amorphous HfO2 with 6.7 OH per nm², reaction C6H6N* + H2O → aniline + OH* at a full inhibitor layer of aniline (bound by aniline + OH* → C6H6N* + H2O; 4.2 per nm²), 1.19 nm² cell, gas at 10 Pa / transition-state theory on optB88-vdW//r2SCAN+rVV10 (remark: r2SCAN+rVV10 missed its lab check on layers' densities and losses; one patch of a glass that a learned potential made) / log10 of the desorption rate constant of the gaseous product in s⁻¹ at 250 °C 12.2
non-crystalline SiO2 with 4.1 surface OH groups per square nanometer, reaction O-H* + Ru(acac)3 → O-Ru(acac)2* + Hacac (Ru(acac)3 = tris(acetylacetonato)ruthenium) at a full inhibitor layer of bis(dimethylamino)dimethylsilane (bound by SiMe2(NMe2)2 + H* → SiC4H12N* + C2H7N; 2.1 per nm²), less one molecule per cell,, 1.45 nm² periodic slab, gas held at 10 Pa / transition-state theory on optB88-vdW//r2SCAN+rVV10 (remark: not checked against measurements; one patch of a glass that a learned potential made; the reference layer relaxed to a lower form; the slab has a lower form; with estimated vibrations) / log10 of the desorption rate constant of the gaseous product in s⁻¹ at 250 °C 7.5 / log10 of the reaction probability at 250 °C -5.9